Q: What does PET-OMAD-S (machine-learned potential) give for a sheet of In2Sb6Se6TeS5?
A: The mixing energy relative to isostructural InSb3Se3Te3 and InSb3Se3S3 sheets is 20.44 meV atom⁻¹.

Q: What does rev-vdW-DF2 give for a sheet of In2Sb6Se6Te5S (remark: doubtful: it includes the strain energy of another functional's geometry)?
A: The mixing energy relative to isostructural InSb3Se3Te3 and InSb3Se3S3 sheets is 16.62 meV atom⁻¹.